{"compound": "Zn₂PbBaF₈", "space_group": "I4̄", "method": "r2SCAN shifted to the HSE06 gap", "refractive index at long wavelengths": 1.58, "electronic permittivity": 2.49, "refractive index at 589 nm": 1.59, "birefringence at long wavelengths": 0.000, "birefringence at 589 nm": 0.001, "Abbe number": 54}
{"compound": "C₁₄H₂₆N₄O₈S", "space_group": "P1", "method": "r2SCAN+rVV10 shifted to the HSE06 gap", "refractive index at long wavelengths": 1.58, "electronic permittivity": 2.49, "refractive index at 589 nm": 1.59, "birefringence at long wavelengths": 0.050, "birefringence at 589 nm": 0.054, "Abbe number": 62}
{"compound": "LuTlFr₂F₆", "space_group": "Fm3̄m", "method": "r2SCAN shifted to the HSE06 gap", "refractive index at long wavelengths": 1.63, "electronic permittivity": 2.64, "refractive index at 589 nm": 1.64, "Abbe number": 49, "onset of direct absorption at 1 per μm [eV]": 6.32, "calculated onset above band gap [eV]": 0.36}
{"compound": "KBi(CO3)2", "space_group": "C2/c", "method": "r2SCAN shifted to the HSE06 gap + spin-orbit coupling", "refractive index at long wavelengths": 1.79, "electronic permittivity": 3.22, "refractive index at 589 nm": 1.83, "birefringence at long wavelengths": 0.134, "birefringence at 589 nm": 0.143, "Abbe number": 29}
{"compound": "NbInCaO₅", "space_group": "C2/c", "method": "r2SCAN shifted to the HSE06 gap", "refractive index at long wavelengths": 1.96, "electronic permittivity": 3.86, "refractive index at 589 nm": 2.02, "birefringence at long wavelengths": 0.037, "birefringence at 589 nm": 0.043, "Abbe number": 25}
{"compound": "Ca5SnBr12", "space_group": "C2/m", "method": "r2SCAN+rVV10 shifted to the HSE06 gap", "refractive index at long wavelengths": 1.88, "electronic permittivity": 3.52, "refractive index at 589 nm": 1.93, "birefringence at long wavelengths": 0.051, "birefringence at 589 nm": 0.056, "Abbe number": 22}
{"compound": "Y₂SrSi₃O₁₀", "space_group": "P1̄", "method": "r2SCAN shifted to the HSE06 gap", "refractive index at long wavelengths": 1.71, "electronic permittivity": 2.92, "refractive index at 589 nm": 1.73, "birefringence at long wavelengths": 0.021, "birefringence at 589 nm": 0.022, "Abbe number": 65}
{"compound": "PbFePuO5", "space_group": "C2/c", "method": "r2SCAN+U shifted to the HSE06 gap", "refractive index at long wavelengths": 2.22, "electronic permittivity": 4.94, "refractive index at 589 nm": 2.33, "birefringence at long wavelengths": 0.062, "birefringence at 589 nm": 0.069, "onset of direct absorption at 1 per μm [eV]": 2.74}
{"compound": "AuNa₂TeI₆", "space_group": "P1", "method": "r2SCAN+rVV10 shifted to the HSE06 gap", "refractive index at long wavelengths": 3.06, "electronic permittivity": 9.37, "refractive index at 589 nm": 3.12, "birefringence at long wavelengths": 0.633, "birefringence at 589 nm": 1.953, "onset of direct absorption at 1 per μm [eV]": 0.72}
{"compound": "Mo₂Nd₂O₇", "space_group": "I4₁/a", "method": "r2SCAN+U shifted to the HSE06 gap", "refractive index at long wavelengths": 2.41, "electronic permittivity": 5.82, "refractive index at 589 nm": 2.35, "birefringence at long wavelengths": 0.005, "birefringence at 589 nm": 0.036, "onset of direct absorption at 1 per μm [eV]": 1.39}
{"compound": "Zn₂SrAs₂", "space_group": "I4/mmm", "method": "r2SCAN shifted to the HSE06 gap", "refractive index at long wavelengths": 3.36, "electronic permittivity": 11.3, "refractive index at 589 nm": 3.94, "birefringence at long wavelengths": 0.162, "birefringence at 589 nm": 0.459, "onset of direct absorption at 1 per μm [eV]": 1.42}
{"compound": "InNa₂RbBr₄", "space_group": "P2/m", "method": "r2SCAN+rVV10 shifted to the HSE06 gap", "refractive index at long wavelengths": 1.86, "electronic permittivity": 3.47, "refractive index at 589 nm": 1.93, "birefringence at long wavelengths": 0.041, "birefringence at 589 nm": 0.044, "Abbe number": 17}
{"compound": "Pt₂NiRb₂S₄", "space_group": "Fmmm", "method": "r2SCAN+rVV10 shifted to the HSE06 gap", "refractive index at long wavelengths": 2.45, "electronic permittivity": 5.98, "refractive index at 589 nm": 2.76, "birefringence at long wavelengths": 0.147, "birefringence at 589 nm": 0.303, "onset of direct absorption at 1 per μm [eV]": 2.12}
{"compound": "C₁₁H₁₃N₅", "space_group": "P1̄", "method": "r2SCAN+rVV10 shifted to the HSE06 gap", "refractive index at long wavelengths": 1.70, "electronic permittivity": 2.89, "refractive index at 589 nm": 1.73, "birefringence at long wavelengths": 0.402, "birefringence at 589 nm": 0.434, "Abbe number": 37}
{"compound": "C₁₁H₁₂N₆O₃", "space_group": "Cc", "method": "r2SCAN+rVV10 shifted to the HSE06 gap", "refractive index at long wavelengths": 1.81, "electronic permittivity": 3.27, "refractive index at 589 nm": 1.87, "birefringence at long wavelengths": 0.494, "birefringence at 589 nm": 0.571, "Abbe number": 18}
{"compound": "U₂LaCs₃O₉", "space_group": "P3̄m1", "method": "r2SCAN shifted to the HSE06 gap + spin-orbit coupling", "refractive index at long wavelengths": 2.05, "electronic permittivity": 4.20, "refractive index at 589 nm": 2.11, "birefringence at long wavelengths": 0.003, "birefringence at 589 nm": 0.004, "Abbe number": 23}
{"compound": "IrSnCuS₄", "space_group": "Imma", "method": "r2SCAN shifted to the HSE06 gap", "refractive index at long wavelengths": 3.09, "electronic permittivity": 9.54, "refractive index at 589 nm": 3.64, "birefringence at long wavelengths": 0.129, "birefringence at 589 nm": 0.131, "onset of direct absorption at 1 per μm [eV]": 1.91}
{"compound": "H₂Cl₄", "space_group": "Cm", "method": "r2SCAN+rVV10 shifted to the HSE06 gap", "refractive index at long wavelengths": 1.66, "electronic permittivity": 2.74, "refractive index at 589 nm": 1.68, "birefringence at long wavelengths": 0.345, "birefringence at 589 nm": 0.381, "Abbe number": 33}
{"compound": "TaCuK₂S₄", "space_group": "Fddd", "method": "r2SCAN+rVV10 shifted to the HSE06 gap", "refractive index at long wavelengths": 2.15, "electronic permittivity": 4.63, "refractive index at 589 nm": 2.26, "birefringence at long wavelengths": 0.194, "birefringence at 589 nm": 0.235, "Abbe number": 13}
{"compound": "Cd5V3O(PO4)6", "space_group": "C2/c", "method": "r2SCAN+U shifted to the HSE06 gap", "refractive index at long wavelengths": 1.77, "electronic permittivity": 3.13, "refractive index at 589 nm": 1.79, "birefringence at long wavelengths": 0.035, "birefringence at 589 nm": 0.039, "Abbe number": 45}
{"compound": "K3Tl3GeBr8", "space_group": "R-3m", "method": "r2SCAN+rVV10 shifted to the HSE06 gap", "refractive index at long wavelengths": 1.91, "electronic permittivity": 3.66, "refractive index at 589 nm": 1.98, "birefringence at long wavelengths": 0.034, "birefringence at 589 nm": 0.040, "Abbe number": 18}
{"compound": "SrGeRuO5", "space_group": "C2/c", "method": "r2SCAN shifted to the HSE06 gap", "refractive index at long wavelengths": 2.34, "electronic permittivity": 5.47, "refractive index at 589 nm": 2.67, "birefringence at long wavelengths": 0.844, "birefringence at 589 nm": 1.398, "onset of direct absorption at 1 per μm [eV]": 2.33}
{"compound": "Bi₂Ag₃K₂Cs", "space_group": "R3̄m", "method": "r2SCAN shifted to the HSE06 gap + spin-orbit coupling", "refractive index at long wavelengths": 3.09, "electronic permittivity": 9.55, "refractive index at 589 nm": 4.24, "birefringence at long wavelengths": 0.142, "birefringence at 589 nm": 0.345, "onset of direct absorption at 1 per μm [eV]": 1.23}
{"compound": "MnCo₅MgO₁₂", "space_group": "P1", "method": "r2SCAN+U+rVV10 shifted to the HSE06 gap", "refractive index at long wavelengths": 2.59, "electronic permittivity": 6.70, "refractive index at 589 nm": 2.87, "birefringence at long wavelengths": 0.524, "birefringence at 589 nm": 0.698, "onset of direct absorption at 1 per μm [eV]": 2.55}
{"compound": "AgSe2Cl", "space_group": "P21/c", "method": "r2SCAN+rVV10 shifted to the HSE06 gap", "refractive index at long wavelengths": 2.62, "electronic permittivity": 6.84, "refractive index at 589 nm": 2.94, "birefringence at long wavelengths": 0.127, "birefringence at 589 nm": 0.197, "onset of direct absorption at 1 per μm [eV]": 2.50}
{"compound": "BaAgCmTe₃", "space_group": "Cmcm", "method": "r2SCAN+rVV10 shifted to the HSE06 gap", "refractive index at long wavelengths": 2.85, "electronic permittivity": 8.14, "refractive index at 589 nm": 3.32, "birefringence at long wavelengths": 0.072, "birefringence at 589 nm": 0.077, "onset of direct absorption at 1 per μm [eV]": 2.06}
{"compound": "Ni2MnCl6", "space_group": "C2/m", "method": "r2SCAN+U+rVV10 shifted to the HSE06 gap", "refractive index at long wavelengths": 1.88, "electronic permittivity": 3.53, "refractive index at 589 nm": 1.92, "birefringence at long wavelengths": 0.062, "birefringence at 589 nm": 0.069, "Abbe number": 34}
{"compound": "ordered Cs₀.₈Rb₀.₂I", "space_group": "Immm", "method": "r2SCAN+rVV10 shifted to the HSE06 gap", "refractive index at long wavelengths": 1.70, "electronic permittivity": 2.88, "refractive index at 589 nm": 1.73, "birefringence at long wavelengths": 0.001, "birefringence at 589 nm": 0.001, "Abbe number": 27}
{"compound": "ThPdTe₂", "space_group": "P3m1", "method": "r2SCAN+rVV10 shifted to the HSE06 gap", "refractive index at long wavelengths": 3.06, "electronic permittivity": 9.35, "refractive index at 589 nm": 3.78, "birefringence at long wavelengths": 0.291, "birefringence at 589 nm": 0.252, "onset of direct absorption at 1 per μm [eV]": 1.88}
{"compound": "BiAgCl₄", "space_group": "C2/c", "method": "r2SCAN+rVV10 shifted to the HSE06 gap", "refractive index at long wavelengths": 2.04, "electronic permittivity": 4.16, "refractive index at 589 nm": 2.12, "birefringence at long wavelengths": 0.074, "birefringence at 589 nm": 0.096, "Abbe number": 18}
{"compound": "SnCaSr", "space_group": "Pnma", "method": "r2SCAN shifted to the HSE06 gap", "refractive index at long wavelengths": 3.66, "electronic permittivity": 13.4, "refractive index at 589 nm": 3.96, "birefringence at long wavelengths": 0.023, "birefringence at 589 nm": 0.871, "onset of direct absorption at 1 per μm [eV]": 0.91}
{"compound": "RuTa₂P₆O₂₁", "space_group": "P2₁/c", "method": "r2SCAN shifted to the HSE06 gap", "refractive index at long wavelengths": 2.02, "electronic permittivity": 4.08, "birefringence at long wavelengths": 0.294, "birefringence at 589 nm": 1.408, "onset of direct absorption at 1 per μm [eV]": 1.35, "calculated onset above band gap [eV]": 0.05}